Computed values

Substitutional aluminum on the silicon site (Al_Si) (site 4 of 4) in monoclinic MoTiHf2Si4 (space group Pm) (1/16 substitution) was studied in SevenNet-l3i5 (machine-learned potential), where its energy of substitution equals 0.83 eV.